DFT results

DFT (r2SCAN) predicts that Sn₂Pt₅La (Immm, no. 71) has a N(EF) of 0.62 per eV per atom.

DFT (r2SCAN) gives Zn₅Rh₄Mg (C2/m, no. 12) a real dielectric function ε1(633 nm) of -4.2 and an imaginary part of the dielectric function at 633 nm of 23.

r2SCAN+rVV10 gives the 121Sb Mössbauer spectrum of Mg₂La₂Sb₃ (C2/m, no. 12) a site-averaged isomer shift δIS (rel. to InSb) of 1.21 mm/s.

DFT (r2SCAN) gives PrC₆N₉ (Cmcm, no. 63) a mean Bader effective charge QB of Pr of 2.35 e, a mean Bader effective charge QB of C of 1.79 e and a mean Bader effective charge QB of N of -1.45 e.

r2SCAN+U gives BaV(SO4)2 (R-3) a Pugh ratio (K/G) of 1.66, a longitudinal elastic wave velocity (vl) of 5.13 km s⁻¹, a speed of sound (transverse waves) of 2.97 km s⁻¹, a Debye-averaged speed of sound of 3.30 km s⁻¹, a Debye temperature of 418 K and a minimum lattice thermal conductivity of 1.1 W/mK.

r2SCAN+rVV10 gives Sn₂CaRb₂S₄ (C2/m, no. 12) an E_above_hull of 33 meV per atom, a cohesion energy of 3.84 eV/atom, a mass density of 3.72 g/cm3 and an E_form (SOC) of -1.267 eV/atom.

DFT (r2SCAN) gives PdNi₂CoN (P4/mmm, no. 123) (remark: metallic, and in good metals electrons carry most of the heat) a Pugh ratio (K/G) of 2.72, a longitudinal elastic wave velocity (vl) of 5.97 km s⁻¹, a speed of sound (transverse waves) of 2.96 km s⁻¹, a Debye-averaged speed of sound of 3.32 km s⁻¹, a Debye temperature of 448 K and a minimum lattice thermal conductivity of 1.4 W/mK.

r2SCAN+rVV10 predicts that RuRhSb6 (C2/m) has a N(EF) including spin-orbit coupling of 0.41 per eV per atom.

DFT (r2SCAN) gives ZrMoP (Pnma) a N(EF) of 0.74 per eV per atom.

r2SCAN+U gives NiPd₂O₆Se (C2/c, no. 15) an EFG Vzz (Ni) of 5.38 ×10²¹ V/m², a (Vxx − Vyy)/Vzz at the Ni site of 0.06, an absolute value of the nuclear quadrupole coupling constant of nickel of 21.1 MHz, a Ni NQR frequency ν_NQR (highest line) of 10.5 MHz, an EFG Vzz (Se) of -27.0 ×10²¹ V/m² and a (Vxx − Vyy)/Vzz at the Se site of 0.34.

hybrid DFT (HSE06) predicts that Cs2RbWF6 (Fm-3m) has a calculated smallest direct band-gap energy Eg,dir of 2.88 eV.

DFT (r2SCAN) predicts that Ca3Zn2In (P4/mmm) has an absolute value of the nuclear quadrupole coupling constant of indium of 128 MHz and an In NQR frequency ν_NQR (highest line) of 21.3 MHz.

r2SCAN+rVV10 predicts that RbKNaBP2 (C2/m) has an effective mass of electrons at an angle of 4° to the crystallographic a axis of 0.59 m₀, a conduction-band effective mass along b of 1.8 m₀ and an electron effective mass at 4° from the normal to the ab plane of 7.8 m₀.

r2SCAN+rVV10 gives SrAs2 (P21/c) a n(As 4s) per atom summed over filled states of 1.7, a VBM-referenced center of mass of the occupied As 4s partial DOS of -10.69 eV, a n(As 4p) per atom summed over filled states of 3.9 and a VBM-referenced center of mass of the occupied As 4p partial DOS of -2.76 eV.

DFT (r2SCAN) predicts that HfScAs₂ (I4₁/amd, no. 141) has a reflectance at a wavelength of 450 nm of 38 %, a reflectance at a wavelength of 550 nm of 36 %, a reflectance at a wavelength of 633 nm of 33 % and a reflectance at a wavelength of 650 nm of 32 %.

DFT (r2SCAN) gives ZnAu₆Ag₂ (P4₂/mnm, no. 136) a formation energy per atom of -0.1 eV/atom.